DFT results

formula, space group, case, functional, remark, total spin moment per cell [μ_B], maximum local spin moment [μ_B]
In₅Al₃Sb₈, Cm, "neutral In monovacancy (V_In) (site 4 of 5), 48-atom cell", DFT-PBEsol, doubtful, 0.499, 0.043
Na₂H₄NiSe₂O₁₀, P-1, "Cl dopant on an O site (Cl_O) (site 4 of 5), 1 in 20", DFT-r2SCAN, -, 5, 1.723
BaPdAsO₅, C2/c, "C dopant on an As site (C_As), 1 in 4", MGGAC, "doubtful: the moment doesn't fit the electron count, so bands are partly filled on this k-mesh", 1.664, 0.445
MgZn₂S₂Se, Imm2, "Sb dopant on a Mg site (Sb_Mg), 1 in 9", WC, -, 0.979, 0.482
Be₂Y₂SiO₇, P-42₁m, "neutral Be-on-Si antisite (Be_Si), 48-atom cell", r²SCAN+D3(BJ), -, 2, 0.274
KCdBiCl₆, P312, "neutral Cl monovacancy (V_Cl), 27-atom cell", DFT-r2SCAN, -, 1, 0.379
NiTeO₄, P-1, "neutral O interstitial (Oᵢ), 36-atom cell", PBEsol+U, -, 0.000, 1.765
LiScAs2O7, C2, "N substituting for O (site 1 of 4), 1 in 21", r²SCAN+D3(BJ)-ATM, -, 1, 0.659
Rb₅AgSb₂, R-3m, "neutral Ag monovacancy (V_Ag), 32-atom cell", PBEsol+D3(BJ), -, 0.990, 0.348
YScO3, R3, "Pb substituting for Sc (site 2 of 2), 1 in 8", WC, -, 1, 0.211
Nb₃Ni₅Sb₅, C2, "Mn dopant on a Nb site (Mn_Nb) (site 1 of 2), 1 in 6", BLYP, "doubtful: the moment doesn't fit the electron count, so bands are partly filled on this k-mesh", 2.128, 3.419
In₄Se₃S, P6₃mc, "As dopant on a Se site (As_Se) (site 3 of 3), 1 in 18", DFT (LDA), doubtful, 0.101, 0.042